{"compound": "yttrium dodecaboride (110)/cubic copper(I) iodide (110) interface", "method": "r2SCAN+rVV10", "shortest nearest-neighbour distance across the interface [Å]": 2.03, "interface dipole [eV]": 0.619}
{"compound": "rubidium chloride (110)/CsS(011) interface", "method": "r2SCAN+rVV10 with HSE06 band edges", "valence band offset of RbCl with respect to CsS [eV]": -3.33, "conduction band offset of RbCl with respect to CsS [eV]": 0.258}
{"compound": "Sn0.0625Ge0.9375/silicon heterojunction, coherently strained to (001)-oriented Ge", "method": "HSE06+SOC", "conduction band offset of Si with respect to Sn0.0625Ge0.9375 [eV]": -0.732, "valence band offset of Sn0.0625Ge0.9375 with respect to Si [eV]": 0.655, "calculated E_g(Sn0.0625Ge0.9375) [eV]": 0.546, "calculated E_g(Si) [eV]": 0.469}
{"compound": "potassium(110)/zirconium disilicide (021) interface, lattice match 4", "method": "r2SCAN+rVV10", "interfacial work of separation [J m⁻²]": 1.01, "shortest nearest-neighbour distance across the interface [Å]": 3.23, "contact potential [eV]": -2.52}
{"compound": "BaPt on amorphous ZrO2", "method": "r2SCAN with HSE06 band edges", "remark": "a learned potential made the glass; doubtful", "Schottky barrier Φ_p [eV]": 4.33}
{"compound": "orthorhombic Mg2Zn2InNS4", "space_group": "Pca2_1", "method": "r²SCAN", "calculated E_gap [eV]": 1.04}
{"compound": "rhombohedral TiTa4VW4", "space_group": "R-3m", "method": "r²SCAN", "theoretical density [g/cm3]": 15.69, "energy relative to competing phases [meV/atom]": 75, "cohesive energy [eV per atom]": 7.34, "density of states at the Fermi energy [per eV per atom]": 0.93}
{"compound": "copper disulfide (100)/rhombohedral alumina(0001) interface", "method": "r2SCAN+rVV10 with HSE06 band edges", "remark": "this method failed a lab check: a barrier's change between two metals on one substrate", "Schottky barrier Φ_n [eV]": 7.01, "Schottky barrier Φ_p [eV]": 1.19}
{"compound": "silicon(111)/trigonal praseodymium(III) oxide (01-11) interface, lattice match 3", "method": "r2SCAN+rVV10 with HSE06 band edges", "remark": "4f levels left out", "valence band offset of Si with respect to Pr2O3 [eV]": 2.74, "conduction band offset of Si with respect to Pr2O3 [eV]": -1.34, "measured": "the interface of Si with Pr2O3: valence band offset = 1.1 eV (Si's edge is the higher, film, XPS), conduction band offset = 1.1 eV (Pr2O3's edge is the higher)"}
{"compound": "potassium fluoride (100)/tin disulfide (0001) interface", "method": "r2SCAN+rVV10", "interfacial work of separation [J m⁻²]": 0.195, "shortest nearest-neighbour distance across the interface [Å]": 3.27, "interface dipole [eV]": -0.140}
{"compound": "tungsten(110)/Zr-terminated calcium zirconate (010) (orthorhombic perovskite type)", "method": "r2SCAN+rVV10", "interlayer distance at the interface [Å]": 2.12}
{"compound": "NaTa0.25Sb0.75O3/PbTiO3 on CaTiO3(001)", "method": "a dielectric-dependent hybrid+SOC", "valence band offset of NaTa0.25Sb0.75O3 with respect to PbTiO3 [eV]": -2.30, "calculated E_g(NaTa0.25Sb0.75O3) [eV]": 4.85, "calculated E_g(PbTiO3) [eV]": 2.16}
{"compound": "β-Ga1.75Al0.25O3/β-Ga1.25Al0.75O3 heterojunction, coherently strained to (010)-oriented β-Ga1.75Al0.25O3", "method": "a dielectric-dependent hybrid+SOC", "conduction band offset of β-Ga1.25Al0.75O3 with respect to β-Ga1.75Al0.25O3 [eV]": 0.535, "calculated E_g(β-Ga1.75Al0.25O3) [eV]": 5.31, "calculated E_g(β-Ga1.25Al0.75O3) [eV]": 5.85}
{"compound": "Fm-3m TaN(100) on I4/mmm Sr3Ti2O7(001)", "method": "r2SCAN+rVV10 with HSE06 band edges", "remark": "this method failed a lab check: a barrier's change between two metals on one substrate", "Schottky barrier Φ_n [eV]": 0.0355, "Schottky barrier Φ_p [eV]": 3.42}
{"compound": "dysprosium(10-10)/lithium fluoride (100) interface", "method": "r2SCAN+rVV10", "remark": "this method failed a lab check: work of separation", "interfacial work of separation [J m⁻²]": 0.494}
{"compound": "Pd3Al on amorphous HfO2", "method": "r²SCAN", "remark": "a learned potential made the glass", "work function Φ of the detached electrode [eV]": 4.55, "unrelaxed work of separation [J m⁻²]": 1.18}
{"compound": "palladium silicide (10-10)/cadmium oxide (100) interface", "method": "r2SCAN+rVV10", "shortest nearest-neighbour distance across the interface [Å]": 1.71, "interface dipole [eV]": 1.23}
{"compound": "P63mc PbI2(0001) [4H polytype] on P42/mnm TiO2(101)", "method": "r2SCAN+rVV10", "interfacial work of separation [J m⁻²]": 0.212, "shortest nearest-neighbour distance across the interface [Å]": 3.26, "interface dipole [eV]": -0.131}
{"compound": "beryllium oxide (10-10)/monoclinic alumina(100) interface", "method": "r2SCAN+rVV10 with HSE06 band edges", "valence band offset of BeO with respect to Al2O3 [eV]": -0.980, "conduction band offset of BeO with respect to Al2O3 [eV]": 1.98}
{"compound": "Pnma ZrPtGe(001) on P63mc AlN(10-10)", "method": "r2SCAN+rVV10", "remark": "this method failed a lab check: work of separation", "interfacial work of separation [J m⁻²]": 2.20}
{"compound": "bilayer TiCl2", "method": "r2SCAN+rVV10", "remark": "this method failed a lab check: normal stiffness", "out-of-plane interlayer stiffness [GPa/nm]": 45.7}
{"compound": "F-43m ZnTe(110) on Pnma SnS(100)", "method": "r2SCAN+rVV10 with HSE06 band edges", "valence band offset of ZnTe with respect to SnS [eV]": -0.516, "conduction band offset of ZnTe with respect to SnS [eV]": 0.290}
{"compound": "rhombohedral TiW2B6", "space_group": "R-3m", "system": "(10-17) surface plane", "method": "r²SCAN", "γ_surf [J m⁻²]": 2.56}
{"compound": "P6/mmm TaB2(10-11) on F-43m ZnS(110)", "method": "r2SCAN+rVV10 with HSE06 band edges", "remark": "this method failed a lab check: a barrier's change between two metals on one substrate", "Schottky barrier Φ_n [eV]": 1.21, "Schottky barrier Φ_p [eV]": 2.20}